Calculations on tetragonal Ta3ZrW2 (space group P4/mmm, no. 123) (+1% uniaxial strain along [001]) with r2SCAN+SOC yield a density of states N(E) averaged over approximately EF ± 0.2 eV of 0.907 states/eV per atom, a total energy per atom referenced to zero strain of 0.947 meV per atom and a uniaxial tensile stress (negative in compression) of 1.789 GPa.
Calculations on tetragonal Pd5AgSe (space group P4/mmm, no. 123) with r²SCAN yield an electrical resistivity at 300 K of 12.4 μΩ-cm.
With r²SCAN, we obtain for tetragonal NbRh3Ga2 (space group P4/mmm, no. 123) (on the lattice of VRh3Ga2) an avg. NN distance rNN of 2.569 Å and a ⟨d⟩ from the Nb site to its 12 NNs of 2.794 Å.
With r2SCAN+rVV10, we obtain for orthorhombic MoCu3 (space group Pmmm, no. 47) an average volume per atom of 12.5 Å³/atom.
Calculations on RbLuSe2 (space group R-3m) with r2SCANh yield a computed band gap Eg of 2.84 eV.
With r²SCAN, we obtain for ZnCdP4 (space group Pc) (+3% shear strain between [010] and [001]) an avg. NN distance rNN of 2.266 Å, a smallest first-neighbour distance of zinc of 2.371 Å and a longest center-to-vertex distance in the Zn coordination polyhedron of 2.458 Å.
Calculations on monoclinic HgBiOSe (space group C2, no. 5) with B1WC yield a computed direct gap Eg,dir of 2.264 eV.
With PET-OMAD-S+D3(BJ) (machine-learned potential), we obtain for CSe2 (space group Cmce) (at 6 GPa) (remark: doubtful: it relaxed to a cell whose proportions differ from the given one's by over 8%) a lowest optical phonon frequency at Γ (imaginary shown as negative) of 63.08 cm^-1.
With HSE06, we obtain for monoclinic Te3SeO8 (space group C2, no. 5) (remark: without LO-TO splitting) a highest-frequency Γ mode without LO–TO splitting of 856 cm^-1.
Calculations on monoclinic Mo3W5 (space group C2, no. 5) with HSE06 yield a density of states N(E) averaged over approximately EF ± 0.2 eV of 0.350 states/eV per atom.
Calculations on orthorhombic Nb4CN (space group Cmmm, no. 65) with PET-OMAD-S (machine-learned potential) yield an average volume per atom of 13.7 Å³/atom.
With PET-OMAD-S (machine-learned potential), we obtain for monoclinic InPt2Si2 (space group C2/m, no. 12) (remark: without LO-TO splitting) a highest-frequency Γ mode without LO–TO splitting of 409 cm^-1.